Computed values

Formula & Symmetry & Case & Functional & Remark & Result & measured \\
\hline
Bi₃SbS₆(10-3) slab & No. 11 & - & r²SCAN+rVV10 & - & surface energy σ 0.32 J m-2 & - \\
Pr₂InTe(10-14) slab & No. 166 & - & r²SCAN+rVV10 & - & surface energy σ 0.78 J m-2 & - \\
Co₅Ga₆(001) slab & No. 71 & nonmagnetic calculation & PBEsol & - & surface energy σ 1.64 J m-2 & - \\
LaYO₂(O₂) & No. 8 & substitutional Sb on the O site & the study of a defect (r²SCAN, against HSE06's band edges) & - & E_form (mid-gap Fermi level, growth conditions favoring the defect) 9.60 eV & - \\
K₂Hg₃Ge₂Se₈ & No. 41 & - & r²SCAN+rVV10 & - & crystallographic density Dx 5.62 g/cm³; decomposition energy (negative if stable) -17 meV/atom; cohesion energy 2.84 eV atom⁻¹ & K2Hg3Ge2Se8 (orthorhombic): density 5.659 g/cm³ (calculated from X-ray cell) \\
V₃Ru₄Si & No. 166 & - & r2SCAN & - & shear modulus μ 122 GPa; Young's modulus (Y) 319 GPa & - \\
Co₈Al₁₆O & No. 216 & nonmagnetic calculation & r2SCAN & - & formation energy from the elements -0.34 eV atom⁻¹ & - \\
Ca₂AlO₃Cl & No. 129 & - & r2SCAN & - & bulk modulus 56 GPa & - \\
Ti₅MoN₆ & No. 12 & dilute As solute & r2SCAN & - & As solution energy E_sol 4.04 eV; solution energy of As at the solubility limit 4.75 eV; volume change per As solute atom 3.2 Å³ & - \\
Zr₂Mn₃Ir & No. 166 & - & r2SCAN & the magnetic order is undecided & max. atomic moment 3.22 μB; magnetic polarization J 0.29 T; abs(P(EF)) 15 %; lowest energy among non-FM spin configurations, referenced to FM -7 meV per magnetic atom & - \\
rhombohedral perovskite KNbO₃ & - & K vacancy & r²SCAN, against HSE06's band edges & - & position of the defect's donor level below E_CBM 2.95 eV; acceptor level position above Ev 0.73 eV; depth of the deepest CTL from the closest band edge 0.73 eV & - \\
CaMg₃Zn₁₂Te₁₆ & No. 119 & - & HSEsol & - & net magnetic moment μ 0.00 Bohr magnetons per atom & - \\
Mg₁₈Zn₈TiO₂₇ & No. 166 & - & r²SCANh & - & formation energy from the elements -2.54 eV atom⁻¹ & - \\
YAgBi2 & P4/nmm & - & r2SCAN & - & crystallographic density Dx 9.65 g/cm³; decomposition energy (negative if stable) 53 meV/atom; total density of states (TDOS) at EF 0.36 per eV per atom & - \\
ScFeSi & No. 62 & - & r²SCAN+rVV10 & - & elongation of the Wulff shape 1; flatness of the crystal's equilibrium form 1.03; area fraction of the dominant facet family in the Wulff shape 32 %; Wulff-averaged surface energy 1.98 J m-2; formation energy at a particle size of 5 nm -0.379 eV atom⁻¹; degree of sphericity of the equilibrium crystal habit 0.95 & - \\
AgGa₅O₈ & No. 216 & - & r²SCAN+rVV10 & - & shear modulus μ 41 GPa; Young's modulus (Y) 115 GPa & - \\